La₂Pd₇Au₃ (space group R3m, No. 160); r2SCAN+rVV10; ρ 12.23 g/cm^3; formation energy with respect to competing phases -12 meV per atom; cohesive energy per atom 4.89 eV atom⁻¹; density of states at the Fermi energy 0.51 per eV per atom
TiNiSi (space group F-43m, No. 216); DFT (PBE); ρ 5.15 g/cm^3; cohesive energy per atom 5.63 eV atom⁻¹
LiVF₆ (space group C2/m, No. 12); r2SCAN meta-GGA; ρ 2.82 g/cm^3; formation energy with respect to competing phases -57 meV per atom; cohesive energy per atom 4.48 eV atom⁻¹
Ac₂GeCl₂ (space group P-3m1, No. 164); DFT (PBE); ρ 6.08 g/cm^3; formation energy with respect to competing phases -13 meV per atom; cohesive energy per atom 4.49 eV atom⁻¹
TiWO₄ (space group I4₁md, No. 109); r2SCAN+U; ρ 7.39 g/cm^3; formation energy with respect to competing phases 18 meV per atom
NaGe₂MoO₆ (space group P-1, No. 2); r2SCAN meta-GGA; ρ 5.06 g/cm^3; formation energy with respect to competing phases 56 meV per atom; cohesive energy per atom 5.02 eV atom⁻¹
Fe₆PdInN₂ (space group Fm-3m, No. 225); r2SCAN meta-GGA; ρ 8.33 g/cm^3; formation energy with respect to competing phases 144 meV per atom; cohesive energy per atom 4.45 eV atom⁻¹; density of states at the Fermi energy 0.97 per eV per atom
MnCr2O8 (space group P-1); r2SCAN+U; ρ 3.19 g/cm^3; formation energy with respect to competing phases 47 meV per atom
Na₂Mn(SO₄)F₂ (space group C2/c, No. 15); r2SCAN meta-GGA; ρ 3.17 g/cm^3; formation energy with respect to competing phases 22 meV per atom; cohesive energy per atom 4.37 eV atom⁻¹
CeNiSi2 (space group Cmcm); r2SCAN meta-GGA; ρ 6.25 g/cm^3; formation energy with respect to competing phases -40 meV per atom; cohesive energy per atom 5.34 eV atom⁻¹; density of states at the Fermi energy 0.94 per eV per atom [observed: density = 6.12 g/cm³ (CeNiSi2 type, X-ray density, X-ray diffraction)]
NaMn₃O₆ (space group P2₁/m, No. 11); r2SCAN+U; ρ 4.04 g/cm^3; formation energy with respect to competing phases 61 meV per atom
Na₂OH₆F₆ (space group P2₁/c, No. 14); r2SCAN+rVV10; ρ 2.09 g/cm^3; formation energy with respect to competing phases 16 meV per atom; cohesive energy per atom 3.58 eV atom⁻¹
Rb₄Au₇Sn₂ (space group R-3m, No. 166); r2SCAN meta-GGA; ρ 8.22 g/cm^3; formation energy with respect to competing phases -24 meV per atom; cohesive energy per atom 2.96 eV atom⁻¹; density of states at the Fermi energy 0.26 per eV per atom
GdIrPt (space group P4₁22, No. 91); r2SCAN meta-GGA; ρ 16.34 g/cm^3; formation energy with respect to competing phases 0 meV per atom; cohesive energy per atom 6.59 eV atom⁻¹; density of states at the Fermi energy 0.69 per eV per atom
LiCrSiO₄ (space group Cmcm, No. 63); r2SCAN+U; ρ 3.79 g/cm^3; formation energy with respect to competing phases 37 meV per atom
NaCuMnSe₂ (space group P4/nmm, No. 129); r2SCAN meta-GGA; ρ 4.38 g/cm^3; cohesive energy per atom 3.42 eV atom⁻¹; density of states at the Fermi energy 0.44 per eV per atom
InTaS₂ (space group P-6m2, No. 187); r2SCAN+rVV10; ρ 7.29 g/cm^3; cohesive energy per atom 5.31 eV atom⁻¹; density of states at the Fermi energy 0.331 per eV per atom
VCl₃ (space group Pmmn, No. 59); r2SCAN+rVV10; ρ 2.79 g/cm^3; cohesive energy per atom 3.87 eV atom⁻¹ [observed: VCl3 (R-3): density = 2.82 g/cm³ (293 K, pyknometry), cohesive energy = 3.76 eV per atom (heats of formation)]
Ca₂Fe₇O₁₂ (space group C2/m, No. 12); r2SCAN+U; ρ 4.43 g/cm^3; formation energy with respect to competing phases 79 meV per atom
BaNiSb (space group P-6m2); r2SCAN+rVV10; ρ 6.37 g/cm^3; formation energy with respect to competing phases 123 meV per atom; cohesive energy per atom 4.01 eV atom⁻¹; density of states at the Fermi energy 0.85 per eV per atom
La₃Te₂I₂ (space group R-3m, No. 166); r2SCAN+rVV10; ρ 5.90 g/cm^3; formation energy with respect to competing phases 16 meV per atom; cohesive energy per atom 4.67 eV atom⁻¹; density of states at the Fermi energy 0.78 per eV per atom
AgAuSe₃ (space group C2/c, No. 15); r2SCAN+rVV10; ρ 6.90 g/cm^3; formation energy with respect to competing phases 181 meV per atom; cohesive energy per atom 2.94 eV atom⁻¹
CsCdClF₂ (space group P4/mmm, No. 123); r2SCAN meta-GGA; ρ 4.86 g/cm^3; formation energy with respect to competing phases 89 meV per atom; cohesive energy per atom 3.29 eV atom⁻¹
Ca₂Pm₃S₄ (space group P-3m1, No. 164); r2SCAN+rVV10; ρ 4.70 g/cm^3; formation energy with respect to competing phases 67 meV per atom; density of states at the Fermi energy 0.51 per eV per atom